First-principles data

Within PET-OMAD-S (machine-learned potential), Cu8SbAs3 (Amm2) is found to have a min. optical phonon freq. at Γ (imag. as negative) of 42.25 cm^-1.
Within SevenNet-l3i5 (machine-learned potential), RhLi (P-6m2) (-3% biaxial strain in the (0001) plane, other dimensions held) is found to have a min. optical phonon freq. at Γ (imag. as negative) of 109.8 cm^-1.
Within PBEsol, lithium metatitanate (Li2TiO3) (Immm) (+1.12% shear strain between [001] and [100]) is found to have a min. optical phonon freq. at Γ (imag. as negative) of -177.8 cm^-1, a direction-averaged optical dielectric constant of 5.450 and a mean long-wavelength refractive index of 2.335.
NbTaN2 (P-6) was studied in PET-OMat-S (machine-learned potential), where its min. optical phonon freq. at Γ (imag. as negative) equals 157.6 cm^-1.